First-principles data

According to r2SCAN+rVV10, YZnAsO (space group R-3m) has an elastic shear modulus of 56 GPa and an elastic modulus of 141 GPa. At the r2SCAN meta-GGA level, Zr4O5N2 (space group P1) shows an elastic shear modulus of 80 GPa and an elastic modulus of 213 GPa. According to r2SCAN meta-GGA, lithium molybdenum oxide (LiMoO₂) (space group #216) has an a-axis lattice thermal conductivity at room temperature (r2SCAN, phonon BTE) of 12.73 W/mK, a b-axis lattice thermal conductivity at room temperature from the Boltzmann transport equation with r2SCAN of 12.73 W/mK, a lattice thermal conductivity along the c axis at room temperature (BTE, r2SCAN) of 12.73 W/mK, a phonon mean free path at which the normalized cumulative κL reaches 0.5 (BTE with r2SCAN, T = 300 K) of 68.7 nm, an isotopically pure average lattice thermal conductivity at room temperature (r2SCAN, BTE) of 13.06 W/mK and a Γ_4ph/Γ_total of heat-carrying phonons at room temperature (r2SCAN, BTE) of 3.8 %. At the scattering in proportion to the density of states in r2SCAN level, cesium scandium selenide (CsScSe₂) (space group #166) (temperature: 600, doping: 21) shows a Seebeck coefficient α with DOS-proportional scattering at an n-type doping level of 10²¹ cm⁻³ and 600 K of -43 uV/K and a Seebeck coefficient at 600 K and a hole concentration of 10²¹ cm⁻³ with a scattering rate proportional to the density of states of 22 uV/K.